[r2SCAN] PrThPd6 in Fm-3m: E_f = -0.90 eV atom⁻¹
[r2SCAN] MoP (molybdenum monophosphide) in #62: E_f = -0.61 eV atom⁻¹
[HSEsol] KNb3O8 in P21/c: E_f = -2.73 eV atom⁻¹
[r²SCAN+rVV10] BiPtSe in #198: E_f = -0.39 eV atom⁻¹
[r2SCAN] Mg4CdSe5 in #36: E_f = -1.33 eV atom⁻¹
[r2SCAN] Ti6Sn2N in #164: E_f = -0.77 eV atom⁻¹
[r²SCAN+rVV10] Sr2DyTaO6 in P21/c: E_f = -3.54 eV atom⁻¹
[r2SCAN] Li2Cd5O5 in #156: E_f = -1.30 eV atom⁻¹